DFT results

MS1 run on KTlH2Br4 [I422] finished: formation enthalpy = -0.83 eV per atom
r²SCAN run on Ru3Cu2Al5 [P4/mmm] finished: formation enthalpy = -0.57 eV per atom
r²SCAN run on BaAu2GaGe [I-4m2] finished: formation enthalpy = -0.55 eV per atom
r²SCAN run on Sn4PbSeTe4 [R3m] finished: formation enthalpy = -0.34 eV per atom
r²SCAN run on ordered Sn0.5Ge0.3Si0.2 [Cm] finished: formation enthalpy = 0.08 eV per atom
PET-OMat-S (machine-learned potential) run on Mo2Sn3Pb [Fmm2] finished: formation enthalpy = 0.12 eV per atom
MS-PBEl run on Cu2ZnSnSe3S [Cm] (remark: doubtful: it includes the strain energy of another functional's geometry) finished: formation enthalpy = -0.33 eV per atom
PET-OMAD-S (machine-learned potential) run on Cd2HgZnTe4 [Pmm2] finished: formation enthalpy = -0.32 eV per atom
MACE-MPA-0 (machine-learned potential) run on Li2HgGeS2Te2 [C2] finished: formation enthalpy = -0.58 eV per atom
PBEsol run on ZrZnAg [I4mm] finished: formation enthalpy = -0.15 eV per atom
SevenNet-0 (machine-learned potential) run on TiPdAl5 [P4/mmm] finished: formation enthalpy = -0.51 eV per atom
r²SCAN run on InAsO4 [Cmcm] finished: formation enthalpy = -1.62 eV per atom; vs experimental value: InAsO4 (phase not stated): formation enthalpy = -233.8 kcal/mol (298 K)